DFT results

BeCd₂HgSe₄ (#25) was studied in DFT-PBEsol, where its mass per unit volume equals 6.212 g/cm³, its nearest-neighbor distance averaged over all atoms equals 2.438 angstrom, its a equals 4.099 angstrom, its cell length b equals 8.260 angstrom, its cell length c equals 5.924 angstrom and its mean radius of the first coordination shell around the selenium site equals 2.491 angstrom. Within PBE+D3(BJ), MoPBr (#187) is found to have a mass per unit volume of 6.415 g/cm³, a nearest-neighbor distance averaged over all atoms of 2.534 angstrom, an a of 3.189 angstrom, a cell length c of 12.16 angstrom and a mean distance between the molybdenum site and the 6 closest atoms of 2.534 angstrom. Within DFT-PBEsol, PbCl2-type barium difluoride is found to have a mass per unit volume of 5.561 g/cm³, a nearest-neighbor distance averaged over all atoms of 2.606 angstrom, an a of 6.643 angstrom, a cell length b of 4.013 angstrom, a cell length c of 7.856 angstrom and a mean radius of the first coordination shell around the fluorine site of 2.881 angstrom. When it is measured, the density is 5.409 g/cm³ (orthorhombic). MgZnO2 (R3m) was studied in DFT-PBEsol, where its mass per unit volume equals 4.260 g/cm³ and its nearest-neighbor distance averaged over all atoms equals 1.969 angstrom.